First-principles data

amorphous InGaZnO4 of low density (5.53 g/cm³), In atom (bonded to 5 O and 1 H; to 6 O without the defect; 2.03 Å from the defect) at an O vacancy holding one H (charge +1; as H on metal; the missing O was bonded to 3 In and 1 Ga; nearest metals Ga at 1.9 Å, In at 2.3 Å, In at 2.4 Å, In at 2.5 Å and In at 3.0 Å)
functional: r2SCAN
remark: such values missed their lab check, which had only other elements; a learned potential made the glass
¹¹⁵In C_Q: 150 MHz
electric field gradient asymmetry parameter: 0.20